First-principles data

With r2SCAN (VASP), we obtain for Ga on Si's site at the quadruple Shockley stacking fault (4,4) on (0001) in SiC (P63mc) (4H polytype, Zhdanov numbers counted towards the Si face, charge -1) (remark: not checked against measurements; uncertain by about 0.01 eV from the potential step across the fault) a segregation energy (on the site nearest the fault plane, negative if bound, from the bulk's hexagonal site, from the side of the polar fault on which the guest's energy is lower) of 0.129 eV. Calculations on Ca_Ru at the unstable stacking fault along the 1/3[1-100] slip path on (0001) in hexagonal ruthenium (P63/mmc) with r2SCAN (remark: not checked against measurements; the reference site may not be converged) yield a ΔE_seg (site adjacent to the fault plane, nearest position, negative = segregation favored) of -1.138 eV and a change in fault energy per 1% of sites, estimated for a dilute random solid solution of -58.0 mJ/m².